Calculated properties

We ran r2SCAN+rVV10//rev-vdW-DF2 on CH3OH(ad) → CH3O(ad) + H(ad) on EtCp/Rh(111) (EtCp precoverage 1.9 × 10¹⁴ cm⁻²) (surface cell area 1.57 nm²) (remark: the same calculation in rev-vdW-DF2 missed its lab check on clean surfaces' barriers; the slab's lower magnetic state isn't used) and found that its activation energy (E_a) relative to the adsorbed reactant state is 0.71 eV and its reverse activation energy relative to the separately adsorbed products is 0.96 eV.